DFT results

Calculations on Rh6 cluster on freestanding monolayer MoS₂ with one in 16 top S atoms missing (without surface reaction) with r2SCAN+rVV10 (remark: this method missed its lab check; rests on an intact structure that is metastable against reacting with the surface; the program warned about an electronic state) yield an energy of the heaped or upright form less the flat-lying form of -0.78 eV.
With RPBE, we obtain for a 5-atom Ni cluster on bare TiN(100) (unreacted with the surface) (remark: the same calculation in r2SCAN+rVV10 missed its lab check) an energy of the heaped or upright form less the flat-lying form of -0.80 eV.
Calculations on Ru_6 cluster on the clean α-Al₂O₃(0001) surface (without surface reaction) with DFT (PBEsol) (remark: the same calculation in r2SCAN+rVV10 missed its lab check; the flat form isn't level) yield an energy of the heaped or upright form less the flat-lying form of 0.34 eV.
Calculations on a 5-atom Mg cluster on Si(111), with one H on each top Si atom (unreacted with the surface) with rev-vdW-DF2 (remark: the same calculation in r2SCAN+rVV10 missed its lab check; a larger cell may hold a lower, longer shape; rests on an intact structure that is metastable against reacting with the surface; the flat form may be barely stable, or a saddle) yield an energy of the heaped or upright form less the flat-lying form of -0.07 eV.